{"compound": "beta-trisilicon tetranitride", "system": "S on the N site, charge -2, spin 1/2, on the N site with 3 Si at a mean 1.74 Å, about C1 symmetry, nucleus: Si with 4 N at 1.71 to 1.75 Å, 3.04 Å from the atom with the most spin", "method": "HSE06 hybrid DFT", "remark": "this charge is never the stable one; the isotropic part lacks core polarization", "²⁹Si principal hyperfine coupling constant (smallest in magnitude) [MHz]": -59.3, "²⁹Si A-tensor principal component of second-largest magnitude [MHz]": -59.5, "²⁹Si principal hyperfine coupling constant of largest magnitude [MHz]": -69.2}
{"compound": "4H-SiC", "space_group": "P63mc", "system": "Fe on Si's site, 4H polytype, charge 0, spin 2, on the hexagonal site of Si, about Cs symmetry, nucleus: Si with 4 C at 1.87 to 1.89 Å, 3.1 Å from the atom with the most spin, mean of 4 alike", "method": "HSE06 hybrid DFT", "remark": "the isotropic part lacks core polarization", "²⁹Si principal hyperfine coupling constant (smallest in magnitude) [MHz]": -7.26, "²⁹Si A-tensor principal component of second-largest magnitude [MHz]": -7.67, "²⁹Si principal hyperfine coupling constant of largest magnitude [MHz]": -9.94}
{"compound": "elemental silicon", "system": "Al on a lattice site complexed with O at an interstitial site, charge 0, spin 1/2, about Cs symmetry, nucleus: Si with 4 Si at 2.31 to 2.36 Å, 2.31 Å from the atom with the most spin", "method": "HSE06 hybrid DFT", "remark": "this charge is never the stable one; probably depends on the cell's size; sensitive to the k-mesh; rough, as it's sensitive to the k-mesh; the isotropic part lacks core polarization", "²⁹Si principal hyperfine coupling constant (smallest in magnitude) [MHz]": 1.54, "²⁹Si A-tensor principal component of second-largest magnitude [MHz]": 3.23, "²⁹Si principal hyperfine coupling constant of largest magnitude [MHz]": -13.5}